Simulation summary

SrSnSO6 [P312] | PBE0-1/3 | calculated band gap: 6.5 eV
cubic RbMgCl$_{3}$, +1% biaxial strain in the (110) plane | WC (remark: without LO-TO splitting) | top optical phonon: 291 cm⁻¹
HfRhNiCu [#47] | r²SCAN+rVV10 | energy of formation: -0.6 eV per atom
AgAlS2 [P3m1] | WC | calculated band gap: 1.8 eV [experimental value: AgAlS2 (chalcopyrite, I-42d): band gap = 3.13 eV]